Calculated properties

formula & space group & system & measured & theory & remark & result \\
\hline
Ta4W5 & I4/mmm, No. 139 & niobium incorporated on the tungsten sublattice (next to 8 W), sublattice concentration 1/15 & - & r2SCAN & - & cell parameter a 9.691 angstrom; length of lattice vector c 3.217 angstrom; average of the 8 shortest interatomic distances from the doping site 2.812 angstrom; lattice volume change on a per-atom basis 0.537 % \\
Cu2S2SiTe2Zn & Fmm2, No. 42 & selenium incorporated on the sulfur sublattice, sublattice concentration 1/8 & - & r2SCAN & - & cell parameter a 7.884 angstrom; cell length b 8.073 angstrom; length of lattice vector c 11.19 angstrom; average of the 4 shortest interatomic distances from the doping site 2.430 angstrom; lattice volume change on a per-atom basis 0.987 % \\
AlAs3Ga3Sb & R3m, No. 160 & - & - & r2SCAN & - & cell parameter a 4.094 angstrom; length of lattice vector c 40.15 angstrom \\
Si13Sn3 & Pm, No. 6 & lead incorporated on the tin sublattice (site 2 of 3), sublattice concentration 1/6 & - & r2SCAN & - & cell parameter a 6.932 angstrom; cell length b 3.981 angstrom; length of lattice vector c 13.15 angstrom; average of the 4 shortest interatomic distances from the doping site 2.623 angstrom; lattice volume change on a per-atom basis 0.466 % \\
Ge2SbTe4 & C2/m, No. 12 & - & Ge2SbTe4 (NaCl type, metastable, Fm-3m): density 6.23 g/cm³ (film, X-ray reflectometry) & r2SCAN & - & cell parameter a 16.19 angstrom; cell length b 4.099 angstrom; length of lattice vector c 7.254 angstrom; ρ_calc 5.974 g/cm^3; ⟨dNN⟩ 2.922 angstrom; cell angle beta (conventional cell) 116.1 degrees \\
Ba3FeSe6U & R-3c, No. 167 & aluminum incorporated on the iron sublattice, sublattice concentration 1/4 & - & PBEsol & not the ground state & cell parameter a 12.35 angstrom; length of lattice vector c 13.71 angstrom; average of the 6 shortest interatomic distances from the doping site 2.585 angstrom; lattice volume change on a per-atom basis 0.909 % \\
cesium silicofluoride (Cs2SiF6) & Fm-3m, No. 225 & - & a = 8.88 Å (K2PtCl6 type) & r2SCAN & - & cell parameter a 8.864 angstrom \\
MnNiP & P-62m, No. 189 & platinum incorporated on the nickel sublattice, doped with 11.1% platinum & - & PBEsol & - & cell parameter a 5.841 angstrom; length of lattice vector c 3.430 angstrom; average of the 4 shortest interatomic distances from the doping site 2.344 angstrom; lattice volume change on a per-atom basis 2.675 % \\
Rh9Sc2Ta & P4/mmm, No. 123 & - & - & r2SCAN & - & cell parameter a 3.885 angstrom; length of lattice vector c 11.67 angstrom \\
Be2GeP4Si & I-4, No. 82 & sulfur incorporated on the phosphorus sublattice, sublattice concentration 1/16 & - & r2SCAN & - & cell parameter a 5.160 angstrom; length of lattice vector c 10.26 angstrom; average of the 4 shortest interatomic distances from the doping site 2.285 angstrom; lattice volume change on a per-atom basis -0.016 % \\
ZnAl3 & C2/m & - & - & r2SCAN & - & cell parameter a 4.883 angstrom; cell length b 2.815 angstrom; length of lattice vector c 9.211 angstrom \\
Al4NiRu3 & Pmmm, No. 47 & - & - & r2SCAN & - & cell parameter a 3.014 angstrom; cell length b 4.134 angstrom; length of lattice vector c 8.295 angstrom \\
trimanganese silicide (Mn3Si) & Fm-3m, No. 225 & rhodium incorporated on the silicon sublattice, doped with 25% rhodium & - & r2SCAN & doubtful: the cells may be in different spin or electronic states, so their differences needn't come from the stated change & cell parameter a 5.861 angstrom; average of the 8 shortest interatomic distances from the doping site 2.569 angstrom; lattice volume change on a per-atom basis 16.49 % \\
HfPtSi2 & Pmn2_1, No. 31 & - & - & r2SCAN & - & cell parameter a 4.057 angstrom; cell length b 5.766 angstrom; length of lattice vector c 5.257 angstrom; ρ_calc 11.61 g/cm^3; ⟨dNN⟩ 2.580 angstrom; minimum interatomic distance 2.523 angstrom \\
Na2MoO4 & Fddd & - & - & HSE06 & - & cell parameter a 6.444 angstrom; cell length b 10.50 angstrom; length of lattice vector c 12.71 angstrom \\
HfSe6Te2Zr3 & P3m1, No. 156 & phosphorus incorporated on the selenium sublattice (site 2 of 6), sublattice concentration 1/18 & - & r2SCAN+D3(BJ) & - & cell parameter a 3.809 angstrom; length of lattice vector c 25.38 angstrom; average of the 3 shortest interatomic distances from the doping site 2.509 angstrom; lattice volume change on a per-atom basis -0.753 % \\
Sb3Se2Te2 & C2/m, No. 12 & sulfur incorporated on the tellurium sublattice, doped with 12.5% sulfur & - & r2SCAN & doubtful: the cells may differ in a second way, such as a distortion that only some of them made, so their differences needn't come from the stated change & cell parameter a 14.60 angstrom; cell length b 4.124 angstrom; length of lattice vector c 7.433 angstrom; average of the 4 shortest interatomic distances from the doping site 2.903 angstrom; lattice volume change on a per-atom basis 0.701 % \\
YBiO2F2 & P-4m2 & - & - & HSE06 & - & cell parameter a 3.885 angstrom; length of lattice vector c 5.571 angstrom \\
Ba2Pt2Ga3Pb & P1 & - & - & r2SCAN & - & cell parameter a 4.293 angstrom; cell length b 6.605 angstrom; length of lattice vector c 7.487 angstrom; ρ_calc 8.940 g/cm^3; ⟨dNN⟩ 2.810 angstrom; Pb–neighbour distance averaged over the 6 closest atoms 2.959 angstrom \\
Ge2Si7Sn & Imm2, No. 44 & - & - & r2SCAN & - & cell parameter a 3.944 angstrom; cell length b 3.951 angstrom; length of lattice vector c 28.09 angstrom \\
NbRhPtCu & I-4m2 & Ni substituting for Pt, 1 in 8 & - & r2SCAN & - & cell parameter a 3.921 angstrom; length of lattice vector c 7.462 angstrom; average of the 12 shortest interatomic distances from the doping site 2.688 angstrom; lattice volume change on a per-atom basis -0.928 % \\
SZr3 & Cmcm, No. 63 & - & - & r2SCAN & - & cell parameter a 3.639 angstrom; cell length b 10.17 angstrom; length of lattice vector c 8.460 angstrom \\
CaCuP & P6_3/mmc, No. 194 & germanium incorporated on the phosphorus sublattice, doped with 25% germanium & - & r2SCAN & - & cell parameter a 4.028 angstrom; length of lattice vector c 8.101 angstrom; average of the 3 shortest interatomic distances from the doping site 2.325 angstrom; lattice volume change on a per-atom basis 3.230 % \\
Zr6NbC7 & R-3m & Mn substituting for Zr (site 1 of 3), 1 in 18 & - & PBEsol & - & cell parameter a 3.262 angstrom; length of lattice vector c 55.96 angstrom; average of the 6 shortest interatomic distances from the doping site 2.244 angstrom; lattice volume change on a per-atom basis -1.418 % \\